Simulation summary

Ag$_{2}$Au$_{4}$Pd$_{5}$ (010) (space group #2), 14.5 Å film
functional: r²SCAN
vacuum work function: 4.98 eV

Cd$_{4}$AsSe$_{2}$I (100) (space group #121), 15.6 Å film
functional: optPBE-vdW
calculated band gap: 0.84 eV

TaRu (space group Cmmm), (110) surface, 9.0 Å film
functional: PET-OMat-S (machine-learned potential)
surface energy σ: 2.03 J/m²

GeFCl (space group #1), neutral Cl-site vacancy (2-fold site), 36-atom cell, from the pure elements
functional: rVV10
energy of formation: 3.15 eV

Co$_{8}$N (space group #225), P incorporated on the N sublattice, 1 in 4
functional: r²SCAN
lattice constant a: 7.250 angstrom
⟨d⟩ from the doped site to its 6 NNs: 2.069 angstrom
per-atom volume change ΔV/V$_{0}$: 3.299 %

AcScO3 (space group R-3c), neutral Ac vacancy, 40-atom cell, from the pure elements
functional: r²SCAN
energy of formation: 13.26 eV

NiIr$_{2}$Zr (space group #123), Co incorporated on the Ni sublattice, 1 in 8
functional: GGA-PBEsol
energy of substitution: 0.21 eV

Ag3Au3O4 (space group R-3m)
functional: MACE-MPA-0 (machine-learned potential)
elastic Debye temperature θ$_{D}$: 145.9 K